crystal  symmetry  theory  ħω_p (intraband, unscreened) [eV]  minimum unscreened plasma energy over polarizations [eV]  lowest-energy plasmon [eV]  percentage of solar radiation absorbed by an opaque slab [%]  fraction of daylight transmitted by a 10-nm-thick film [%]  width of the hyperbolic region [eV]
tetragonal GeLa$_{4}$Te$_{3}$  I4/mmm  r2SCAN+rVV10  3.62  3.29  10.51  63  51  0.00